Computed values

compound; system; functional; total intrinsic atomic orbital charge on the outer waters [e]
[Y(C2O4)(OH)(H2O)5](aq); "dodecahedral, singlet, ligand bound by 2 carboxyl O; ligand, in any protonation state: oxalate"; ωB97M-V/SMD//B3LYP-D4 with 12 explicit outer waters; 0.07
aqueous [Ce(C2H4NO2)(OH)(H2O)5]⁺ ion; "dodecahedral, doublet, ligand bound by 1 amine N and 1 carboxyl O; ligand, in any protonation state: glycinate"; ωB97M-V/SMD//B3LYP-D4 with 12 explicit outer waters; 0.11
aqueous [Rh(NH3)2(H2O)4]³⁺ ion; octahedral structure, 2S + 1 = 1; ωB97M-V/SMD//B3LYP-D4 with 12 explicit outer waters; 0.71
[Sc(C2O4)2(H2O)3]⁻ anion in water; "pentagonal bipyramidal, singlet, ligand bound by 4 carboxyl O; ligand, in any protonation state: oxalate"; ωB97M-V/SMD//B3LYP-D4 with 12 explicit outer waters; -0.02
[Y(C4H5O6)(H2O)6]2+ in water; "dodecahedral, singlet, ligand bound by 1 alcohol OH and 1 carboxyl O, protonated at alcohol O, carboxyl O and coordinated alcohol O; ligand, in any protonation state: L-tartrate"; ωB97M-V/SMD//B3LYP-D4 with 12 explicit outer waters; 0.51
[Si(C2O4)3]2- in aqueous media; "octahedral, singlet, ligand bound by 6 carboxyl O; ligand, in any protonation state: oxalate"; ωB97M-V/SMD//B3LYP-D4 with 12 explicit outer waters; -0.26
aqueous [Ba(C10H12N2O8)(H2O)2]²⁻; "roughly dodecahedral, singlet, ligand bound by 2 amine N and 4 carboxyl O; ligand, in any protonation state: ethylenediaminetetraacetate"; ωB97M-V/SMD//B3LYP-D4 with 12 explicit outer waters; -0.63